{"compound": "tetragonal CaPt2Al2", "space_group": "I4/mmm", "method": "r2SCAN", "N(E_F) with SOC [per eV per atom]": 0.39, "cohesive energy including spin-orbit coupling [eV per atom]": 5.00}
{"compound": "orthorhombic Mg5Ni6Sn", "space_group": "Cmmm", "method": "r2SCAN", "N(E_F) with SOC [per eV per atom]": 0.55}
{"compound": "CuInHfTe3", "space_group": "Cmcm", "method": "r2SCAN+rVV10", "N(E_F) with SOC [per eV per atom]": 0.017}
{"compound": "tetragonal Ti2TaFe3", "space_group": "P4/mmm", "method": "r2SCAN", "N(E_F) with SOC [per eV per atom]": 0.48, "cohesive energy including spin-orbit coupling [eV per atom]": 5.26}
{"compound": "rhombohedral RhPt2Ge4", "space_group": "R-3m", "method": "r2SCAN", "N(E_F) with SOC [per eV per atom]": 0.34}
{"compound": "cubic Hf3NbO", "space_group": "Pm-3m", "method": "r2SCAN", "N(E_F) with SOC [per eV per atom]": 0.48, "cohesive energy including spin-orbit coupling [eV per atom]": 6.54}
{"compound": "orthorhombic Ca3PtZn2", "space_group": "Pnma", "method": "r2SCAN", "N(E_F) with SOC [per eV per atom]": 0.63, "cohesive energy including spin-orbit coupling [eV per atom]": 2.92}
{"compound": "cubic Mg2AgAu", "space_group": "Fm-3m", "method": "r2SCAN", "N(E_F) with SOC [per eV per atom]": 0.26}
{"compound": "monoclinic YNiAu", "space_group": "C2/m", "method": "r2SCAN", "N(E_F) with SOC [per eV per atom]": 0.68}
{"compound": "orthorhombic InSn2S3", "space_group": "Immm", "method": "r2SCAN", "N(E_F) with SOC [per eV per atom]": 0.22}
{"compound": "cubic NpGa3", "space_group": "Pm-3m", "method": "r2SCAN", "N(E_F) with SOC [per eV per atom]": 0.54}
{"compound": "rhombohedral Sc2Ni3Sn2", "space_group": "R3m", "method": "r2SCAN", "N(E_F) with SOC [per eV per atom]": 0.60}
{"compound": "orthorhombic BaAuAl3", "space_group": "Cmcm", "method": "r2SCAN", "N(E_F) with SOC [per eV per atom]": 0.36}
{"compound": "monoclinic Rb2Te2Se3", "space_group": "C2/m", "method": "r2SCAN+rVV10", "N(E_F) with SOC [per eV per atom]": 0.29}
{"compound": "tetragonal YPd2Sn2", "space_group": "P4/nmm", "method": "r2SCAN", "N(E_F) with SOC [per eV per atom]": 0.49}
{"compound": "triclinic La8Ir3Pt2", "space_group": "P-1", "method": "r2SCAN", "N(E_F) with SOC [per eV per atom]": 0.74, "cohesive energy including spin-orbit coupling [eV per atom]": 5.43}